Simulation summary

* In₄Ga₃AlSe₈ [P4̄2m], neutral vacancy on the Se sublattice (V_Se) (next to 2 Ga), 32-atom host supercell: HSE12s density of states within about 0.4 eV of the Fermi level 0.111 states/eV per atom
* Mg₄Sn₃ (100) [Immm], film thickness 6.5 Å: HSEsol calculated band gap 0.00 eV
* rock-salt NbC [Fm-3m], Cu substituting for Nb, 1 in 16: LDA (remark: doubtful: it includes the strain energy of another functional's geometry) substitution energy 5.09 eV
* Hg₃Zn₂Te₅ [Cm], substitutional Se on the Te site (Se_Te) (site 4 of 5), on 1 of 15 sublattice sites: HSE calculated widest gap near the Fermi level 0.516 eV, calculated gap between filled and empty levels 0.516 eV
* GaAlNP [P3m1], neutral Ga vacancy, 36-atom cell: r²SCAN mean outward shift of the defect site's first shell of neighbours 0.275 Å, largest shift of a host atom 0.461 Å
* NbWO₄ [I4₁md]: HSE density of states within about 0.4 eV of the Fermi level 0.262 states/eV per atom
* CrRu₆Pd₂ [Immm]: r²SCAN density of states within about 0.4 eV of the Fermi level 0.992 states/eV per atom
* Mn₂Pd₃Au₆ [C2/m]: optB86b-vdW calculated band gap 0.00 eV